DFT results

NbAs(101) on a MnPS3(001) substrate / r2SCAN+rVV10 / shortest distance across: 2.81 Å / interface dipole: 0.191 eV
film of TiSi2(001) [Fddd] on CaMg2As2(10-11) / r2SCAN+rVV10 with HSE06 band edges (remark: this method failed a lab check: a barrier's change between two metals on one substrate) / electron barrier: 0.785 eV / hole barrier: 1.06 eV
HoRh(100) on a MgSc2S4(100) substrate / r2SCAN+rVV10 (remark: this method failed a lab check: work of separation) / work of separation: 2.10 J/m²
InAs/AlGaSb (Al fraction 0.125), pseudomorphic on InAs(001) / HSE06 + spin-orbit coupling / electron barrier from the first layer into the second: 0.989 eV / hole barrier from the first layer into the second: -0.555 eV / calculated first layer's gap: 0.300 eV / calculated second layer's gap: 0.733 eV
Cu2GeTe3 (Imm2, no. 44) / r2SCAN+rVV10 / formation energy: -0.1 eV/atom [experiment: Cu2GeTe3 (phase not stated): formation enthalpy = -92 kJ/mol (298 K, EMF)]
R-3m Bi(01-12) on P4/nmm BaHfN2(001) / r2SCAN+rVV10 with HSE06 band edges (remark: this method failed a lab check: a barrier's change between two metals on one substrate) / electron barrier: 1.78 eV / hole barrier: 0.363 eV
ZnGa2Te4(100)/Pb2ZrTiO6(110) [perovskite (100)] / r2SCAN+rVV10 with HSE06 band edges / valence offset (film less substrate): 0.121 eV
CdS/HgCdS (Hg fraction 0.6875), pseudomorphic on CdS(001) / HSE06 + spin-orbit coupling / electron barrier from the first layer into the second: -0.806 eV / hole barrier from the first layer into the second: -0.495 eV / calculated first layer's gap: 2.11 eV / calculated second layer's gap: 0.808 eV
vertical SnSe/MoSSe heterostructure of monolayers / r2SCAN+rVV10 / binding energy: 20.8 meV/Å² / spacing: 3.39 Å / interface dipole: -0.0615 eV
TiSi(001) on a GaP(110) substrate / r2SCAN+rVV10 (remark: this method failed a lab check: work of separation) / work of separation: 1.37 J/m²
NdScO3(100) on a GaAs(110) substrate / r2SCAN+rVV10 / work of separation: 1.40 J/m² / shortest distance across: 1.91 Å / interface dipole: -1.14 eV
film of Hf(10-10) on MgWO4(010) / r2SCAN+rVV10 with HSE06 band edges (remark: this method failed a lab check: a barrier's change between two metals on one substrate) / electron barrier: 0.325 eV / hole barrier: 4.49 eV
a-ZrO2 covered by Os3Sr / r2SCAN (remark: a learned potential made the glass; this method failed a lab check: effective work function on HfO₂) / effective work function: 3.57 eV
TiTc(100) on a Ru(10-10) substrate / r2SCAN+rVV10 / work of separation: 5.51 J/m² / shortest distance across: 2.35 Å / contact potential: -0.671 eV
MgNb2O6(100) on a WSe2(0001) substrate / r2SCAN+rVV10 / work of separation: 0.467 J/m² / shortest distance across: 2.66 Å / interface dipole: -0.00538 eV
RuGa2(001)/InP(111)A, coincidence cell 2 / r2SCAN+rVV10 with HSE06 band edges / valence offset (film less substrate): 0.996 eV / conduction offset (film less substrate): 0.204 eV
WN(10-10) on a Ho(10-10) substrate, coincidence cell 2 / r2SCAN+rVV10 / work of separation: 3.87 J/m² / shortest distance across: 2.13 Å / contact potential: 1.76 eV
SrF2(111) on an InSe(0001) [P6_3/mmc] substrate / r2SCAN+rVV10 / work of separation: 0.302 J/m² / shortest distance across: 3.46 Å / interface dipole: 0.00682 eV
Cu2GeTe3(010) on a rhombohedral Al2O3(0001) substrate / r2SCAN+rVV10 (remark: this method failed a lab check: work of separation) / work of separation: 0.440 J/m²
Cr(110)/BaF2(111) / r2SCAN+rVV10 (remark: this method failed a lab check: a work of adhesion's change between two substrates) / work of separation: 0.720 J/m² / work of adhesion (at most twice the metal's surface energy): 0.717 J/m² / contact angle: 140 degrees
vertical WTe2/Mo0.75W0.25Te2 heterostructure of monolayers / r2SCAN+rVV10 with HSE06 band edges (remark: this method failed a lab check: barrier for holes) / hole barrier from the lower sheet into the upper: -0.255 eV
Mg on AlAs(001) / r2SCAN / interface energy: 0.0504 J/m²
Ta8Sn (R-3, no. 148) / r2SCAN / volume: 18 Å³/atom
Sb2Te3(0001) on a Ca4P2O(001) substrate / r2SCAN+rVV10 / work of separation: 0.499 J/m² / shortest distance across: 3.18 Å / interface dipole: 1.16 eV
NiAl(110) on a GaAsO4(01-12) substrate / r2SCAN+rVV10 (remark: this method failed a lab check: work of separation) / work of separation: 1.38 J/m²
InSe on BiITe / r2SCAN+rVV10 / binding energy: 11.4 meV/Å² / spacing: 3.59 Å / interface dipole: 0.0299 eV
Cu(111) on a CrSi2(10-10) substrate / r2SCAN+rVV10 / shortest distance across: 2.24 Å
Fm-3m SnTe(100) on Fm-3m PbF2(110) / r2SCAN+rVV10 / work of separation: 0.315 J/m² / shortest distance across: 2.23 Å / interface dipole: 0.816 eV
PtSi(100) on a CoSi(111) substrate / r2SCAN+rVV10 / work of separation: 3.90 J/m² / shortest distance across: 2.24 Å / contact potential: 0.0140 eV
a-HfSiO4 covered by TaZr / r2SCAN (remark: a learned potential made the glass; this method failed a lab check: effective work function on HfO₂) / effective work function: 3.99 eV
Be2Pb2AsP3 (C2) / r2SCAN / density: 5.79 g/cm³ / energy above competing phases: 175 meV/atom / cohesive energy: 3.38 eV/atom
Au(100) on a BaNiO3(10-10) substrate / r2SCAN+rVV10 / shortest distance across: 3.25 Å / interface dipole: 1.46 eV